Within r2SCAN + spin-orbit coupling, hole carriers in RhTeCl (C2/m) (remark: The undoped crystal's own electrons and holes change the coefficient by 10 μV/K or more up to 10¹⁸ per cm³ at 600 K and up to 10¹⁹ at 900 K, and the second set's often at heavier doping and lower temperature too. Those values, of which some even have their sign reversed, hang on the gap, and on giving electrons and holes the same relaxation time. r2SCAN usually makes a gap too narrow. HSE06 gives these bands a gap of 1.63 eV) is found to have a Seebeck coefficient at 900 K and a carrier concentration of 1e+18 cm⁻³ of -136 μV/K, a Seebeck coefficient at 900 K and a carrier concentration of 1e+19 cm⁻³ of 456 μV/K, a Seebeck coefficient at 900 K and a carrier concentration of 1e+20 cm⁻³ of 364 μV/K and a Seebeck coefficient at 900 K and a carrier concentration of 1e+21 cm⁻³ of 173 μV/K.
Within r2SCAN + spin-orbit coupling, conduction electrons in half-Heusler TiPdSn (F-43m) (remark: The undoped crystal's own electrons and holes change the coefficient by 10 μV/K or more up to 10¹⁹ per cm³ at 600 K and up to 10²⁰ at 900 K, and the second set's often at heavier doping and lower temperature too. Those values hang on the gap, and on giving electrons and holes the same relaxation time. HSE06 gives these bands a gap of 0.71 eV) is found to have a Seebeck coefficient at 900 K and a carrier concentration of 1e+18 cm⁻³ of -29 μV/K, a Seebeck coefficient at 900 K and a carrier concentration of 1e+19 cm⁻³ of -116 μV/K, a Seebeck coefficient at 900 K and a carrier concentration of 1e+20 cm⁻³ of -324 μV/K and a Seebeck coefficient at 900 K and a carrier concentration of 1e+21 cm⁻³ of -180 μV/K.
Within HSE06 + spin-orbit coupling, holes in Ca4PNSe (Cmcm) is found to have a Seebeck coefficient at 900 K and a carrier concentration of 1e+18 cm⁻³ of 642 μV/K, a Seebeck coefficient at 900 K and a carrier concentration of 1e+19 cm⁻³ of 445 μV/K, a Seebeck coefficient at 900 K and a carrier concentration of 1e+20 cm⁻³ of 256 μV/K and a Seebeck coefficient at 900 K and a carrier concentration of 1e+21 cm⁻³ of 109 μV/K.
Holes in wurtzite BeTe (P63mc) was studied in HSE06 + spin-orbit coupling, where its Seebeck coefficient at 900 K and a carrier concentration of 1e+18 cm⁻³ equals 566 μV/K, its Seebeck coefficient at 900 K and a carrier concentration of 1e+19 cm⁻³ equals 370 μV/K and its Seebeck coefficient at 900 K and a carrier concentration of 1e+20 cm⁻³ equals 196 μV/K.
Within HSE06 + spin-orbit coupling, hole carriers in RhSeF (P3m1) is found to have a Seebeck coefficient at 900 K and a carrier concentration of 1e+18 cm⁻³ of 633 μV/K, a Seebeck coefficient at 900 K and a carrier concentration of 1e+19 cm⁻³ of 436 μV/K, a Seebeck coefficient at 900 K and a carrier concentration of 1e+20 cm⁻³ of 244 μV/K and a Seebeck coefficient at 900 K and a carrier concentration of 1e+21 cm⁻³ of 99 μV/K.
Within r2SCAN + spin-orbit coupling, hole carriers in K(HF)(H2PO4) (P21/c) (remark: The holes are so heavy that they may hop rather than move in bands, which the calculation assumes) is found to have a Seebeck coefficient at 900 K and a carrier concentration of 1e+18 cm⁻³ of 895 μV/K, a Seebeck coefficient at 900 K and a carrier concentration of 1e+19 cm⁻³ of 697 μV/K, a Seebeck coefficient at 900 K and a carrier concentration of 1e+20 cm⁻³ of 499 μV/K and a Seebeck coefficient at 900 K and a carrier concentration of 1e+21 cm⁻³ of 300 μV/K.
Within r2SCAN + spin-orbit coupling, hole carriers in CuGa2AsSe2 (I-4m2) (remark: The undoped crystal's own electrons and holes change the coefficient by 10 μV/K or more up to 10¹⁸ per cm³ at 300 K, up to 10¹⁹ at 600 K and up to 10²⁰ at 900 K, and the second set's often at heavier doping and lower temperature too. Those values, of which some even have their sign reversed, hang on the gap, and on giving electrons and holes the same relaxation time. r2SCAN usually makes a gap too narrow. HSE06 gives these bands a gap of 0.82 eV) is found to have a Seebeck coefficient at 900 K and a carrier concentration of 1e+18 cm⁻³ of -82 μV/K, a Seebeck coefficient at 900 K and a carrier concentration of 1e+19 cm⁻³ of 16 μV/K, a Seebeck coefficient at 900 K and a carrier concentration of 1e+20 cm⁻³ of 285 μV/K and a Seebeck coefficient at 900 K and a carrier concentration of 1e+21 cm⁻³ of 151 μV/K.
Within r2SCAN + spin-orbit coupling, electrons in Rb2S3 (Cmc21) is found to have a Seebeck coefficient at 900 K and a carrier concentration of 1e+18 cm⁻³ of -632 μV/K, a Seebeck coefficient at 900 K and a carrier concentration of 1e+19 cm⁻³ of -434 μV/K, a Seebeck coefficient at 900 K and a carrier concentration of 1e+20 cm⁻³ of -242 μV/K and a Seebeck coefficient at 900 K and a carrier concentration of 1e+21 cm⁻³ of -78 μV/K.
Within r2SCAN + spin-orbit coupling, hole carriers in monoclinic NiP2 (remark: The undoped crystal's own electrons and holes change the coefficient by 10 μV/K or more up to 10¹⁹ per cm³ at 600 K and up to 10²⁰ at 900 K, and the second set's often at heavier doping and lower temperature too. Those values, of which some even have their sign reversed, hang on the gap, and on giving electrons and holes the same relaxation time. r2SCAN usually makes a gap too narrow) is found to have a Seebeck coefficient at 900 K and a carrier concentration of 1e+18 cm⁻³ of -167 μV/K, a Seebeck coefficient at 900 K and a carrier concentration of 1e+19 cm⁻³ of -71 μV/K, a Seebeck coefficient at 900 K and a carrier concentration of 1e+20 cm⁻³ of 332 μV/K and a Seebeck coefficient at 900 K and a carrier concentration of 1e+21 cm⁻³ of 199 μV/K.
Within r2SCAN + spin-orbit coupling, conduction electrons in ThCu2Si2 (thorium copper silicide) (I4/mmm) (remark: The undoped crystal's own electrons and holes change the coefficient by 10 μV/K or more up to 10²¹ per cm³ at 300 K, up to 10²¹ at 600 K and up to 10²¹ at 900 K, and the second set's often at heavier doping and lower temperature too. Those values, of which some even have their sign reversed, hang on the overlap, and on giving electrons and holes the same relaxation time. r2SCAN can close a real gap) is found to have a Seebeck coefficient at 900 K and a carrier concentration of 1e+18 cm⁻³ of -3 μV/K, a Seebeck coefficient at 900 K and a carrier concentration of 1e+19 cm⁻³ of -3 μV/K, a Seebeck coefficient at 900 K and a carrier concentration of 1e+20 cm⁻³ of -3 μV/K and a Seebeck coefficient at 900 K and a carrier concentration of 1e+21 cm⁻³ of -9 μV/K.
Hole carriers in Mg3Hg2Se5 (magnesium mercury selenide) (I-4m2) was studied in r2SCAN + spin-orbit coupling (remark: The undoped crystal's own electrons and holes change the coefficient by 10 μV/K or more up to 10¹⁸ per cm³ at 900 K, and the second set's often at heavier doping and lower temperature too. Those values hang on the gap, and on giving electrons and holes the same relaxation time. r2SCAN usually makes a gap too narrow. HSE06 gives these bands a gap of 1.35 eV), where its Seebeck coefficient at 900 K and a carrier concentration of 1e+18 cm⁻³ equals 584 μV/K, its Seebeck coefficient at 900 K and a carrier concentration of 1e+19 cm⁻³ equals 493 μV/K, its Seebeck coefficient at 900 K and a carrier concentration of 1e+20 cm⁻³ equals 298 μV/K and its Seebeck coefficient at 900 K and a carrier concentration of 1e+21 cm⁻³ equals 110 μV/K.
Conduction electrons in Li4SeO5 (C2/c) was studied in HSE06 + spin-orbit coupling, where its Seebeck coefficient at 900 K and a carrier concentration of 1e+18 cm⁻³ equals -599 μV/K, its Seebeck coefficient at 900 K and a carrier concentration of 1e+19 cm⁻³ equals -402 μV/K, its Seebeck coefficient at 900 K and a carrier concentration of 1e+20 cm⁻³ equals -212 μV/K and its Seebeck coefficient at 900 K and a carrier concentration of 1e+21 cm⁻³ equals -68 μV/K.